| Crystal | Space group | Case | Functional | Remark | Result |
|---|---|---|---|---|---|
| ScBr(H2O)5²⁺ (aq) | - | six-coordinate octahedral, total spin 0 | ωB97M-V/SMD//B3LYP-D4 with no outer waters | - | HOMO energy -10.120 eV; LUMO energy (may be a diffuse state) 0.271 eV; continuum solvation energy -967.6 kJ/mol; dipole moment (about the center of mass) 20.02 D |
| bare anatase TiO2(001) | - | etch step *TiBr3 + HBr(g) → *TiBr3-Br + H (on 1 O), where Br is shared with Ti (HBr splitting its H-Br bond; once the site has reacted with 3 HBr), in-plane supercell area: 1.28 nm2 | HSE06-D3(BJ)//r2SCAN+rVV10 | not checked against measurements; a higher saddle may lie on the way; the product isn't quite the equation's; the saddle covers only a later part of the step; the saddle covers only part of the step; the surface is metastable, as it has a lower form | reverse barrier (from an intermediate) 1.19 eV |
| β-Si3N4(10-10) (NH2: 4.5 nm⁻², NH: 4.5 nm⁻²) | - | etch step (*N)3Si(OH) + H2O(g) → (*N)2Si(OH)2 + *NH (H2O breaking the Si-N back bond, with a neighbouring group of the surface as the proton's relay), lateral cell size: 1.32 nm² | r2SCAN+rVV10 | this method missed its lab check on barriers | activation barrier (from the adsorbed state) 2.75 eV; transition-state energy (relative to the separated reactants) 2.13 eV; reverse barrier 2.43 eV |
| zinc-blende GaAs | F-43m | Ga on As's site next to Zn on Ga's site, charge 0, spin 1/2, about Cs symmetry, nucleus: As with 4 Ga at 2.46 to 2.48 Å, 3.77 Å from the atom with the most spin, mean of 2 alike | r2SCAN on HSE06 geometries | probably depends on the cell's size | quadrupole coupling eQVzz/h of ⁷⁵As 21.2 MHz; net spin on the atom (in its Voronoi cell) 0.029 electrons |
| amorphous phase of In-Ga-Zn-O with 1:4:1 cation stoichiometry | - | O atom (neighbours Ga at 1.84 Å (which has 4 O), Zn at 1.88 Å (4 O), Ga at 1.93 Å (5 O)), pristine, quenched model 4, 1 eV broadening, energies calibrated against the measured ZnO peak | r2SCAN with a full core hole | such values missed their lab check; a learned potential made the glass | onset of the O K-edge absorption (where the cross-section reaches 0.25 Mb) 532.72 eV; centroid of the O K-edge absorption (over 528 to 548 eV) 538.89 eV; peak energy of the O K-edge absorption (1st of 3 peaks) 534.1 eV; peak energy of the O K-edge absorption (2nd of 3 peaks) 537.6 eV; peak energy of the O K-edge absorption (3rd of 3 peaks) 546.3 eV |
| reaction Cu(CH3)* → Cu* + CH3* on Al/Cu-terminated θ-CuAl2(101) | - | - | optB88-vdW//rev-vdW-DF2 | this method puts whole depositions too far uphill | reaction energy (each species adsorbed separately) -0.30 eV |
| reaction AlH2(iPr-amd)* → AlH(iPr-amd)* + H* on Al-terminated NiAl(100) | - | iPr-amd: N,N'-diisopropylacetamidinate | RPBE//rev-vdW-DF2 | the barrier may be far too high, as the path may not begin at the reactant's lowest pose | activation barrier from the adsorbed reactant 0.47 eV; energy of the transition state relative to the gas-phase reactant -0.36 eV |
| the reaction Rh(MeCp)(chd)* + O* → Rh(chd)* + cyclo[C(CH3)(O)CHCHCHCH]* on Rh(100) | - | chd: 1,3-cyclohexadiene | rev-vdW-DF2 | this method puts whole depositions too far uphill; an adsorbed state has a lower form, perhaps behind a barrier | reaction energy (each species adsorbed separately) -2.21 eV |
| CH3CHCH2* dissociation to CH3CHCH* + H* on the RuAl(110) surface exposing both Al and Ru | - | - | optB88-vdW//rev-vdW-DF2 | not checked against measurements | reaction energy (each species adsorbed separately) -0.17 eV |
| baddeleyite-type HfO2 | - | F atom occupying an O lattice site complexed with a Nb atom occupying a Hf lattice site, charge -1, spin 1/2, on the O site with 3 Hf at a mean 2.08 Å, about C1 symmetry, nucleus: F with 2 Hf at 2.09 to 2.22 Å and 1 Nb at 2.24 Å, part of the defect, 2.24 Å from the atom with the most spin | DD-PBE0 on HSE06 geometries | this charge is never the stable one | isotropic ¹⁹F hyperfine coupling a -31.2 MHz; axial ¹⁹F hyperfine coupling b (A∥ = a + 2b) -9.91 MHz; net spin on the atom (in its Voronoi cell) 0.016 electrons |
| argutite (GeO2) | - | He interstitial, lowest-energy state along the hop path | HSE06 | not checked against measurements | relaxation volume (charge 0) 3.9 Å³ |
| gaseous P(NEt2)2(OH) | - | name: bis(diethylamino)(hydroxy)phosphine | binary-encounter-Bethe (BEB) theory on G0W0 levels//ωB97X-D3(BJ) | this method missed its lab check | peak total electron-impact ionization cross section 34.7 Å² |